Simulation summary

| compound | symmetry | theory | result |
|---|---|---|---|
| strontium indium nitride SrInN | P4/nmm, no. 129 | r²SCAN | volume 20.9 Å³/atom |
| CdZnGe<sub>2</sub>As<sub>4</sub> | I-4, no. 82 | r²SCAN | hole mass (in the ab plane) 0.38 m_e; hole mass (along c) 0.29 m_e |
| magnesium bismuth antimonide Mg<sub>5</sub>BiSb<sub>2</sub> | Immm, no. 71 | r2SCAN+rVV10 | mean Bader basin volume (Mg) 8.6 Å³; mean Bader basin volume (Bi) 55.2 Å³; mean Bader basin volume (Sb) 51.4 Å³ |
| chromium tantalum selenide Cr<sub>2</sub>TaSe<sub>6</sub> | C2/m, no. 12 | r2SCAN+rVV10 | mean Bader basin volume (Cr) 10.2 Å³; mean Bader basin volume (Ta) 13.0 Å³; mean Bader basin volume (Se) 27.4 Å³ |
| Rb<sub>2</sub>SeF<sub>6</sub> | P-3m1, no. 164 | r²SCAN | field gradient Vzz (F) 13.0 ×10²¹ V/m²; field gradient's asymmetry (F) 0.06 |
| gadolinium nickel arsenide Gd<sub>2</sub>Ni<sub>12</sub>As<sub>7</sub> | P-6, no. 174 | r²SCAN | volume 13.7 Å³/atom |
| Rh4Pt4In | I4/mmm | r²SCAN | net magnetic moment 0.10 μB/atom |
| Sc-In-Al compound Sc<sub>2</sub>InAl | Pmmm, no. 47 | r²SCAN | permittivity at 633 nm (ε1) 1.9; permittivity at 633 nm (ε2) 17 |
| BaNi6Al12 | R-3m | r²SCAN | calculated band gap 0.00 eV |
| Sc-Pt-Zn-Ga compound ScPt<sub>2</sub>Zn<sub>2</sub>Ga<sub>2</sub> | R-3m, no. 166 | r²SCAN | width of hyperbolic range 0.00 eV; mean interband ε2 from 800 to 2500 nm 31 |
| rubidium sodium osmium oxide Rb<sub>3</sub>NaOs<sub>2</sub>O<sub>8</sub> | P-3m1, no. 164 | r²SCAN | calculated band gap 1.25 eV |
| LiYbNb2O6F | I-4m2 | r²SCAN | quadrupole coupling size (Nb) 27.2 MHz; highest NQR line (Nb) 4.53 MHz; field gradient Vzz (F) 2.96 ×10²¹ V/m²; field gradient's asymmetry (F) 0.00 |
| Pt-Au compound Pt<sub>5</sub>Au | P4/mmm, no. 123 | r²SCAN | resistivity times mean free path along worst axis 8.88 ×10⁻¹⁶ Ω m²; spin polarisation of current 5 % |
| C2H3O7PU | P21/c, no. 14 | r2SCAN+rVV10 | bulk modulus 36 GPa |
| Dy-Rh-Sn compound Dy<sub>2</sub>Rh<sub>3</sub>Sn<sub>5</sub> | Cmc2<sub>1</sub>, no. 36 | r²SCAN | plasma frequency 3.19 eV; rms Fermi velocity 4.49 ×10⁵ m/s; resistivity times mean free path 23.2 ×10⁻¹⁶ Ω m²; lowest plasma frequency 1.42 eV; highest plasma frequency 4.85 eV; resistivity times mean free path along best axis 10.7 ×10⁻¹⁶ Ω m² |
| CaIrPtGe2 | P4/nmm | r²SCAN | electrons per atom (filled shells, Ir 5d) 8.2; band centre from the Fermi level (filled shells, Ir 5d) -3.07 eV; electrons per atom (filled shells, Pt 5d) 9.0; band centre from the Fermi level (filled shells, Pt 5d) -4.04 eV; electrons per atom (filled shells, Ge 4s) 1.5; band centre from the Fermi level (filled shells, Ge 4s) -9.33 eV |